Simulation summary

BaMg3Ga2 (C2/m), interstitial He | r²SCAN | binding energy Eb of one inserted He atom: -0.65 eV | effective volume of one added helium atom: 4.7 Å3 | change in total magnetization of the cell upon insertion of one He atom: 0.00 μ_B
tin germanide SnGe7 (P-43m), He(i) defect | r²SCAN | binding energy Eb of one inserted He atom: -0.78 eV | effective volume of one added helium atom: 4.3 Å3 | change in total magnetization of the cell upon insertion of one He atom: 0.00 μ_B
zirconium gallium carbide Zr3GaC (Cmcm), He(i) defect | r²SCAN | binding energy Eb of one inserted He atom: -2.18 eV | effective volume of one added helium atom: 2.1 Å3 | change in total magnetization of the cell upon insertion of one He atom: 0.00 μ_B
Ca-Mg-Au compound CaMg4Au2 (P42/mnm), He(i) defect | r²SCAN | binding energy Eb of one inserted He atom: -1.20 eV | effective volume of one added helium atom: 6.7 Å3 | change in total magnetization of the cell upon insertion of one He atom: 0.00 μ_B